According to r²SCAN, the (001) surface of Rh2CdSi [P4/mmm] has a surface energy of 1.43 J m⁻². At the r²SCAN level, the triclinic Ba8Bi8In8O48Sr7Zr (11-1) surface [No. 1] shows a surface energy of 1.07 J m⁻². At the r²SCAN level, the tetragonal copper(I) sulfide (101) surface [No. 96] (remark: may be polar) shows a surface energy of 0.49 J m⁻². At the r²SCAN level, the monoclinic Ir2Mn (20-1) surface [No. 8] shows a surface energy of 2.19 J m⁻². According to r²SCAN, the (100) surface of ScNiGe [Pnma] (no spin) has a surface energy of 1.78 J m⁻². According to r2SCAN+rVV10, the (001) surface of Ti(CO3)2 [P21/c] has a surface energy of 0.75 J m⁻². According to r²SCAN, the (011) surface of YFe6Ga6 [Immm] has a surface energy of 1.85 J m⁻². At the r²SCAN level, the tetragonal Al11La (112) surface [No. 141] shows a surface energy of 0.93 J m⁻². At the r²SCAN level, the rhombohedral Al9Co8Ti13 (10-17) surface [No. 160] shows a surface energy of 2.36 J m⁻². According to r²SCAN, the half-Heusler BiCoZr (111) surface (without spin polarization) (remark: may be polar) has a surface energy of 1.69 J m⁻². According to r²SCAN, the Ni2In-type GaMnNi (0001) surface has a surface energy of 1.58 J m⁻². At the r²SCAN level, the rhombohedral silver chromium diselenide (10-17) surface [No. 160] shows a surface energy of 0.54 J m⁻². At the r²SCAN level, the orthorhombic Mg2Sc2Y (061) surface [No. 63] shows a surface energy of 1.09 J m⁻². At the r2SCAN+rVV10 level, the cubic yttrium dodecaboride (110) surface [No. 225] shows a surface energy of 2.91 J m⁻². According to r2SCAN+rVV10, the cubic AlNY3 (100) surface [No. 221] has a surface energy of 1.35 J m⁻². According to r²SCAN, the (211) surface of NbRu [P4/mmm] has a surface energy of 2.26 J m⁻².